First-principles data

tetragonal IrCs2BrCl5 in #107 was studied in r2SCAN+rVV10, where its Ir spin moment magnitude (with SOC) equals 0.16 μ_B.